Simulation summary

SrIr2As2 (I4/mmm, No. 139) by PET-MAD-S 1.6 (machine-learned potential) => G_VRH 31.72 GPa, Hill-averaged Young's modulus 85.02 GPa, elastic modulus C11 195.5 GPa, elastic modulus C12 69.69 GPa, elastic modulus C13 51.40 GPa, elastic modulus C33 105.9 GPa
Sc6Si2Te3Se (C2, No. 5) by PET-MAD-S 1.6 (machine-learned potential) => G_VRH 45.21 GPa, Hill-averaged Young's modulus 109.9 GPa, highest zone-center phonon frequency of the computed cell 347.7 cm⁻¹, alloy formation enthalpy from the Immm parent compounds Sc3SiSe2 and Sc3SiTe2 10.04 meV atom⁻¹, Poisson's ratio (Hill) 0.215, polycrystalline P-wave velocity 5.153 km s⁻¹
ScRhAgAu (Pmmm, No. 47) by PET-MAD-S 1.6 (machine-learned potential) => G_VRH 53.68 GPa, Hill-averaged Young's modulus 142.1 GPa, Poisson's ratio (Hill) 0.323, polycrystalline P-wave velocity 4.265 km s⁻¹, transverse wave speed cT in a polycrystalline solid 2.179 km s⁻¹, elastic-constant Debye temperature TD 284.8 K
Ag2CuSiSSe3 (Cm, No. 8) by PET-OMat-S (machine-learned potential) => G_VRH 18.38 GPa, Hill-averaged Young's modulus 49.76 GPa, Poisson's ratio (Hill) 0.354, polycrystalline P-wave velocity 3.951 km s⁻¹, transverse wave speed cT in a polycrystalline solid 1.880 km s⁻¹, elastic-constant Debye temperature TD 221.4 K